When the Ge(GeH3)F2-GeH3 + H2O2 reaction in water (Ge–Ge bond oxidation, Ge cluster model) (microsolvated by 3 additional H2O, c(etchant) = 1 mol/L, oxidation in multiple steps) is calculated with ωB97M-V/SMD//B3LYP-D4 (remark: this method missed its lab check; ωB97M-V's barriers for Ge and SiGe are far above those from measured etch rates), the gas-phase electronic contribution to the activation free energy at 25 °C is 10.1 kJ mol⁻¹, the continuum solvation term of the activation Gibbs energy ΔG‡ at 25 °C is 50.0 kJ mol⁻¹, the vibrational zero-point term in the activation Gibbs energy at T = 25 °C is 2.2 kJ mol⁻¹, the thermal contribution to the activation enthalpy (excluding zero-point energy) at 25 °C is -1.2 kJ mol⁻¹ and the entropic barrier −TΔS‡ at 25 °C is 57.7 kJ mol⁻¹.
When the aqueous oxidation of the Si-H bond of Si(SiH3)(CH3)(OH)-H (a cluster model of silicon with carbon) by HO2⁻ (3 further explicit waters, etchant at 1 mol/L, multistep oxidation) is calculated with ωB97M-V/SMD//B3LYP-D4 (remark: this method missed its lab check), the gas-phase electronic contribution to the activation free energy at 25 °C is 47.7 kJ mol⁻¹, the continuum solvation term of the activation Gibbs energy ΔG‡ at 25 °C is 15.2 kJ mol⁻¹, the vibrational zero-point term in the activation Gibbs energy at T = 25 °C is -3.4 kJ mol⁻¹, the thermal contribution to the activation enthalpy (excluding zero-point energy) at 25 °C is -2.9 kJ mol⁻¹ and the entropic barrier −TΔS‡ at 25 °C is 9.0 kJ mol⁻¹.
When Si-O bond breaking by acid hydrolysis (H3O⁺, aqueous) in the Si(OH)3-OSi(OH)3 cluster model of SiO2 (1 further explicit water, etchant at 1 mol/L, associative path) is calculated with ωB97M-V/SMD//B3LYP-D4 (remark: this method missed its lab check; with so few waters the separated reactants lie too high, so the etchant seems too reactive), the gas-phase electronic contribution to the activation free energy at 25 °C is -55.3 kJ mol⁻¹, the continuum solvation term of the activation Gibbs energy ΔG‡ at 25 °C is 83.8 kJ mol⁻¹, the vibrational zero-point term in the activation Gibbs energy at T = 25 °C is 10.3 kJ mol⁻¹, the thermal contribution to the activation enthalpy (excluding zero-point energy) at 25 °C is -1.6 kJ mol⁻¹ and the entropic barrier −TΔS‡ at 25 °C is 45.9 kJ mol⁻¹.
When Si-O bond breaking by acid hydrolysis (H3O⁺, aqueous) in the Si(OSiH3)2(OH)-OSiH3 cluster model of SiO2 (with 3 extra explicit water molecules and 1 M etchant, via an associative route) is calculated with ωB97M-V/SMD//B3LYP-D4 (remark: this method missed its lab check; probably too high, as the hydronium must stay beside the bond), the gas-phase electronic contribution to the activation free energy at 25 °C is -27.5 kJ mol⁻¹, the continuum solvation term of the activation Gibbs energy ΔG‡ at 25 °C is 48.4 kJ mol⁻¹, the vibrational zero-point term in the activation Gibbs energy at T = 25 °C is 4.8 kJ mol⁻¹, the thermal contribution to the activation enthalpy (excluding zero-point energy) at 25 °C is -5.3 kJ mol⁻¹ and the entropic barrier −TΔS‡ at 25 °C is 67.7 kJ mol⁻¹.
When OH⁻-mediated Sc–N bond scission in the ScN model cluster Sc(OH)2(H2O)-NHSc(OH)2(H2O) in water (hydrolysis reaction, 3 additional explicit waters, etchant concentration 1 mol/L) is calculated with ωB97M-V/SMD//B3LYP-D4 (remark: this method missed its lab check; the metal has fewer neighbors than in many solids, so may react far more easily than its film; the metal may hold too few waters; ωB97M-V's barriers on metals are below measured ones; forms with a further bridge, which can be much lower, were left out), the gas-phase electronic contribution to the activation free energy at 25 °C is 61.2 kJ mol⁻¹, the continuum solvation term of the activation Gibbs energy ΔG‡ at 25 °C is -13.1 kJ mol⁻¹, the vibrational zero-point term in the activation Gibbs energy at T = 25 °C is -6.0 kJ mol⁻¹, the thermal contribution to the activation enthalpy (excluding zero-point energy) at 25 °C is -2.7 kJ mol⁻¹ and the entropic barrier −TΔS‡ at 25 °C is 4.6 kJ mol⁻¹.
When the aqueous oxidation of the Si-Si bond of Si(OH)3-SiH2BH3⁻ (a cluster model of boron-doped silicon) by H2O2 (microsolvated by 3 additional H2O, c(etchant) = 1 mol/L, oxidation in multiple steps) is calculated with ωB97M-V/SMD//B3LYP-D4 (remark: this method missed its lab check; a lower path may exist), the gas-phase electronic contribution to the activation free energy at 25 °C is -23.1 kJ mol⁻¹, the continuum solvation term of the activation Gibbs energy ΔG‡ at 25 °C is 82.6 kJ mol⁻¹, the vibrational zero-point term in the activation Gibbs energy at T = 25 °C is 5.4 kJ mol⁻¹, the thermal contribution to the activation enthalpy (excluding zero-point energy) at 25 °C is -6.3 kJ mol⁻¹ and the entropic barrier −TΔS‡ at 25 °C is 66.6 kJ mol⁻¹.
We ran ωB97M-V/SMD//B3LYP-D4 on SiGe oxide etching by H2PO4⁻(aq) (cluster Ge(OH)3-OSiH3, Ge-O bond broken) (with 3 extra explicit water molecules and 1 M etchant, via an associative route) (remark: this method missed its lab check) and found that its gas-phase electronic contribution to the activation free energy at 25 °C is -141.9 kJ mol⁻¹, its continuum solvation term of the activation Gibbs energy ΔG‡ at 25 °C is 113.4 kJ mol⁻¹, its vibrational zero-point term in the activation Gibbs energy at T = 25 °C is -0.7 kJ mol⁻¹, its thermal contribution to the activation enthalpy (excluding zero-point energy) at 25 °C is -1.2 kJ mol⁻¹ and its entropic barrier −TΔS‡ at 25 °C is 60.8 kJ mol⁻¹.
We ran ωB97M-V/SMD//B3LYP-D4 on the aqueous etch step in which acetic acid breaks the Ga-As bond of the GaAs model cluster Ga(OH)2(H2O)-AsH2 (3 additional explicit waters, etchant concentration 1 mol/L, via initial coordination of the entering group to the metal) (remark: this method missed its lab check; a lower path may exist; the metal has fewer neighbors than in many solids, so may react far more easily than its film; the metal may hold too few waters; ωB97M-V's barriers on metals are below measured ones) and found that its gas-phase electronic contribution to the activation free energy at 25 °C is 201.2 kJ mol⁻¹, its continuum solvation term of the activation Gibbs energy ΔG‡ at 25 °C is -103.1 kJ mol⁻¹, its vibrational zero-point term in the activation Gibbs energy at T = 25 °C is -9.2 kJ mol⁻¹, its thermal contribution to the activation enthalpy (excluding zero-point energy) at 25 °C is -2.6 kJ mol⁻¹ and its entropic barrier −TΔS‡ at 25 °C is 8.1 kJ mol⁻¹.
When Ta-O bond breaking by acid hydrolysis (H3O⁺, aqueous) in the TaO(OH)2-OTaO(OH)2 cluster model of Ta2O5 (hydrolysis reaction, 2 additional explicit waters, etchant concentration 1 mol/L) is calculated with ωB97M-V/SMD//B3LYP-D4 (remark: this method missed its lab check; the metal has fewer neighbors than in many solids, so may react far more easily than its film; the metal may hold too few waters; ωB97M-V's barriers on metals are below measured ones; forms with a further bridge, which can be much lower, were left out), the gas-phase electronic contribution to the activation free energy at 25 °C is 92.6 kJ mol⁻¹, the continuum solvation term of the activation Gibbs energy ΔG‡ at 25 °C is -26.1 kJ mol⁻¹, the vibrational zero-point term in the activation Gibbs energy at T = 25 °C is -0.6 kJ mol⁻¹, the thermal contribution to the activation enthalpy (excluding zero-point energy) at 25 °C is -3.4 kJ mol⁻¹ and the entropic barrier −TΔS‡ at 25 °C is 6.0 kJ mol⁻¹.
When Ge-H scission by HF (aq., Ge(SiH3)3-H cluster for SiGe) (with 3 extra water molecules treated explicitly, 1 mol L⁻¹ etchant, direct pathway involving no adduct) is calculated with ωB97M-V/SMD//B3LYP-D4 (remark: this method missed its lab check; ωB97M-V's barriers for Ge and SiGe are far above those from measured etch rates), the gas-phase electronic contribution to the activation free energy at 25 °C is 188.7 kJ mol⁻¹, the continuum solvation term of the activation Gibbs energy ΔG‡ at 25 °C is -76.0 kJ mol⁻¹, the vibrational zero-point term in the activation Gibbs energy at T = 25 °C is -8.3 kJ mol⁻¹, the thermal contribution to the activation enthalpy (excluding zero-point energy) at 25 °C is 4.8 kJ mol⁻¹ and the entropic barrier −TΔS‡ at 25 °C is 40.0 kJ mol⁻¹.
When neutral aqueous hydrolysis of SiH(SiH3)2–GeH3 (a cluster mimicking SiGe) at the Si–Ge bond (neat H₂O, direct path not via an adduct, 3 added explicit H₂O) is calculated with ωB97M-V/SMD//B3LYP-D4 (remark: this method missed its lab check; ωB97M-V's barriers for Ge and SiGe are far above those from measured etch rates), the gas-phase electronic contribution to the activation free energy at 25 °C is 130.5 kJ mol⁻¹, the continuum solvation term of the activation Gibbs energy ΔG‡ at 25 °C is -35.3 kJ mol⁻¹, the vibrational zero-point term in the activation Gibbs energy at T = 25 °C is -3.1 kJ mol⁻¹, the thermal contribution to the activation enthalpy (excluding zero-point energy) at 25 °C is 1.2 kJ mol⁻¹ and the entropic barrier −TΔS‡ at 25 °C is 40.3 kJ mol⁻¹.
We ran ωB97M-V/SMD//B3LYP-D4 on the aqueous cleavage of the Si-N bond of Si(NH2)3-NHCH3 (a cluster model of SiCN) by water (helped by H3PO4) (3 further explicit waters, etchant at 1 mol/L, associative path) (remark: this method missed its lab check; probably overstates the barrier, as another protonated group would leave first; another path, with a much lower barrier, may be taken instead; ωB97M-V's Si-N barriers are far below those from measured etch rates) and found that its gas-phase electronic contribution to the activation free energy at 25 °C is -9.1 kJ mol⁻¹, its continuum solvation term of the activation Gibbs energy ΔG‡ at 25 °C is 65.0 kJ mol⁻¹, its vibrational zero-point term in the activation Gibbs energy at T = 25 °C is -9.3 kJ mol⁻¹, its thermal contribution to the activation enthalpy (excluding zero-point energy) at 25 °C is 1.2 kJ mol⁻¹ and its entropic barrier −TΔS‡ at 25 °C is -4.0 kJ mol⁻¹.